Computed values

F substituting for O (site 2 of 2) in ZnCr2SnO6 (R3) (1 in 24) was studied in DFT-r2SCAN, where its net spin moment of the cell equals 24.93 μB and its largest spin moment on one atom equals 2.895 μB.

Within DFT-PBEsol, Pb incorporated on the Cu sublattice in monoclinic YCuW2O8 (P2/c, No. 13) (1 in 4) is found to have a net spin moment of the cell of 1 μB and a largest spin moment on one atom of 0.098 μB.

Sb incorporated on the Zn sublattice (next to 2 S and 2 Se) in orthorhombic Cd2Zn3S2Se3 (Imm2, No. 44) (1 in 9) was studied in r2SCAN+D4, where its net spin moment of the cell equals 0.960 μB and its largest spin moment on one atom equals 0.292 μB.

Within r2SCAN+D3(BJ)-ATM, a neutral missing Br atom (next to 1 Cu) in monoclinic CuZrBr6 (C2, No. 5) (32-atom cell) is found to have a net spin moment of the cell of 3 μB and a largest spin moment on one atom of 0.481 μB.

A neutral missing Sc atom (site 2 of 4) in monoclinic Sc5Al3N8 (P2/m, No. 10) (32-atom cell) was studied in DFT (LDA) (remark: doubtful), where its net spin moment of the cell equals 0.062 μB and its largest spin moment on one atom equals 0.015 μB.

Al incorporated on the Mo sublattice in scheelite-type CaMoO4 (12.5% Al) was studied in DFT-PBEsol, where its net spin moment of the cell equals 3 μB and its largest spin moment on one atom equals 0.539 μB.

Ti incorporated on the Al sublattice in 3R-CuAlO2 (1 in 16) was studied in N12, where its net spin moment of the cell equals 0.999 μB and its largest spin moment on one atom equals 0.787 μB.

Within DFT (LDA), K substituting for Ca (site 1 of 2) in Ca3V2O8 (C2/m) (16.7% K) (remark: doubtful) is found to have a net spin moment of the cell of 0.000 μB and a largest spin moment on one atom of 0.000 μB.

Ge incorporated on the Ga sublattice in tetragonal Ga2S3 (I41md, No. 109) (1 in 16) was studied in DFT-r2SCAN, where its net spin moment of the cell equals 1 μB and its largest spin moment on one atom equals 0.198 μB.

Cu incorporated on the Zn sublattice in cubic Zn4B6O13 (I-43m, No. 217) (1 in 8) was studied in r2SCAN+D3(BJ), where its net spin moment of the cell equals 1 μB and its largest spin moment on one atom equals 0.691 μB.

Within r2SCAN+D3(BJ)-ATM, a neutral F interstitial in Al4N3P (Pm) (32-atom cell) (remark: doubtful) is found to have a net spin moment of the cell of 0.333 μB and a largest spin moment on one atom of 0.062 μB.

Within HSE12s, I incorporated on the Se sublattice (next to 3 Mn and 1 Ti) in triclinic Mn2TiSe4 (P1, No. 1) (1 in 20) (remark: doubtful) is found to have a net spin moment of the cell of 49 μB and a largest spin moment on one atom of 4.569 μB.

Br substituting for S (site 3 of 3) in InGa7Se5S3 (P1) (1 in 6) was studied in DFT (LDA) (remark: doubtful: the moment doesn't fit the electron count, so bands are partly filled on this k-mesh), where its net spin moment of the cell equals 0.767 μB and its largest spin moment on one atom equals 0.170 μB.

Within DFT-PBEsol, Zn incorporated on the Ni sublattice in tetragonal Sr2NiWO6 (I4/m, No. 87) (1 in 4) is found to have a net spin moment of the cell of 5.998 μB and a largest spin moment on one atom of 1.568 μB.

Co substituting for Fe (site 2 of 2) in UFe8Al4 (I4/mmm) (12.5% Co) was studied in DFT-PBEsol (remark: doubtful: differences from other cells or methods may come from unequal k-meshes, smearings or other settings), where its net spin moment of the cell equals 9.994 μB.

Sb incorporated on the Pb sublattice (site 7 of 9) in trigonal Pb5Ge3O11 (P3, No. 143) (1 in 15) was studied in DFT-r2SCAN, where its net spin moment of the cell equals 1 μB and its largest spin moment on one atom equals 0.024 μB.

Ti incorporated on the Y sublattice (site 2 of 2) in rhombohedral CaY2ZrO6 (R3, No. 146) (1 in 8) was studied in optB88-vdW, where its net spin moment of the cell equals 1 μB and its largest spin moment on one atom equals 0.772 μB.

A neutral Sn self-interstitial in orthorhombic K2CdSn (Cmcm, No. 63) (32-atom cell) was studied in r2SCAN+D3(BJ)-ATM, where its net spin moment of the cell equals 0.000 μB and its largest spin moment on one atom equals 0.000 μB.

Within AK13, a neutral missing N atom in orthorhombic Al2NP (Pmn21, No. 31) (32-atom cell) is found to have a net spin moment of the cell of 1.002 μB and a largest spin moment on one atom of 0.121 μB.

Within r2SCAN+D4, Se incorporated on the B sublattice in wurtzite BN (1 in 24) is found to have a net spin moment of the cell of 1 μB and a largest spin moment on one atom of 0.346 μB.

Within DFT-PBEsol, a neutral P vacancy (site 2 of 4) in In3Al3P4As2 (P3m1) (36-atom cell) (remark: doubtful) is found to have a net spin moment of the cell of 0.500 μB and a largest spin moment on one atom of 0.051 μB.

P incorporated on the S sublattice (site 5 of 5) in rhombohedral Cd3Zn2S5 (R3m, No. 160) (5% P) was studied in DFT-PBEsol (remark: doubtful), where its net spin moment of the cell equals 0.340 μB and its largest spin moment on one atom equals 0.068 μB.

N substituting for O in Rb2PdO2 (Immm) (1 in 14) was studied in r2SCAN+D3(BJ)-ATM, where its net spin moment of the cell equals 1 μB and its largest spin moment on one atom equals 0.525 μB.

Within DFT-PBEsol, a neutral missing La atom in tetragonal La2FeAlO6 (I4/m, No. 87) (40-atom cell) (remark: not the ground state; doubtful: the moment doesn't fit the electron count, so bands are partly filled on this k-mesh) is found to have a net spin moment of the cell of 16.14 μB and a largest spin moment on one atom of 3.119 μB.

Mo substituting for Ni in ilmenite NiTiO3 (R-3) (1 in 8) was studied in DFT-PBEsol (remark: not the ground state; doubtful: the moment doesn't fit the electron count, so bands are partly filled on this k-mesh), where its net spin moment of the cell equals 14.82 μB and its largest spin moment on one atom equals 1.430 μB.

Within DFT-PBEsol, a neutral missing Na atom (site 2 of 2) in trigonal RbK3Na2As2 (P3m1, No. 156) (32-atom cell) is found to have a net spin moment of the cell of 1 μB and a largest spin moment on one atom of 0.118 μB.

Br incorporated on the S sublattice (site 3 of 4) in monoclinic ZrVS4 (Pc, No. 7) (1 in 16) was studied in DFT-HSE06, where its net spin moment of the cell equals 5 μB and its largest spin moment on one atom equals 1.699 μB.

Ga incorporated on the Si sublattice (site 1 of 2) in keatite (SiO2) (P43212, No. 96) (1 in 12) was studied in DFT-PBEsol, where its net spin moment of the cell equals 1 μB and its largest spin moment on one atom equals 0.128 μB.

Within DFT (LDA), B incorporated on the Ge sublattice (site 2 of 3) in monoclinic SnGe3Te4 (Pm, No. 6) (1 in 12) (remark: doubtful: the moment doesn't fit the electron count, so bands are partly filled on this k-mesh) is found to have a net spin moment of the cell of 0.670 μB and a largest spin moment on one atom of 0.075 μB.

P substituting for Se (site 2 of 2) in a sheet of Mo2SSe2Te (1 in 12) was studied in DFT (LDA), where its net spin moment of the cell equals 0.999 μB and its largest spin moment on one atom equals 0.347 μB.

As substituting for Se (next to 1 Y) in Ba2YInSe5 (P21) (1 in 20) was studied in DFT-PBEsol, where its net spin moment of the cell equals 0.999 μB and its largest spin moment on one atom equals 0.363 μB.

Within DFT-r2SCAN, Nb incorporated on the In sublattice in delafossite CuInO2 (R-3m, No. 166) (25% Nb) (remark: doubtful: the moment doesn't fit the electron count, so bands are partly filled on this k-mesh) is found to have a net spin moment of the cell of 1.664 μB and a largest spin moment on one atom of 1.176 μB.